DFT results

r²SCAN+rVV10 gives Ba3Sn3O8(OH)2 [Pm] a magnetic moment of 0.00 μB/atom.
DFT (PBE) gives LaFe2Al2B [P4/mmm, No. 123] a magnetic moment of 0.00 μB/atom.
r²SCAN+rVV10 gives NaNbV2O8 [P21, No. 4] a magnetic moment of 0.00 μB/atom.
r2SCAN meta-GGA gives Fe3AlGe2 [P6/mmm, No. 191] a magnetic moment of 0.00 μB/atom.
r2SCAN meta-GGA gives Sc3NiAl3Si2 [P-62m, No. 189] a magnetic moment of 0.00 μB/atom.
DFT (PBE) predicts that Ta6CoGe2 [I422, No. 97] has a magnetic moment of 0.00 μB/atom.
r2SCAN meta-GGA predicts that AlNbO4 [Cmc21] has a magnetic moment of 0.00 μB/atom.
r2SCAN meta-GGA gives cubic cesium tin chloride [Pm-3m, No. 221] a magnetic moment of 0.00 μB/atom.
DFT (PBE) gives DyIr2BeSi [P4/nmm, No. 129] (remark: 4f moments left out) a magnetic moment of 0.00 μB/atom.
optB86b-vdW gives 1T-tin diselenide a magnetic moment of 0.00 μB/atom.
DFT (PBE) predicts that KCu3Te2 [C2/m, No. 12] has a magnetic moment of 0.00 μB/atom.
r2SCAN meta-GGA gives LiBF4 [I41/amd] a magnetic moment of 0.00 μB/atom.
r2SCAN meta-GGA predicts that TmMn6Ga2Sn4 [P6/mmm, No. 191] (remark: 4f moments left out) has a magnetic moment of 0.00 μB/atom.
r²SCAN+D4 predicts that PtSeI [P21/m] has a magnetic moment of 0.00 μB/atom.
r2SCAN meta-GGA gives KSi2As2 [C2/m, No. 12] a magnetic moment of 0.00 μB/atom.
r2SCAN meta-GGA gives KAgCd3S4 [Cm, No. 8] a magnetic moment of 0.00 μB/atom.